Calculated properties

Na2TiBr6 in R3 by r2SCAN+rVV10 → V/N 28.8 Å^3/atom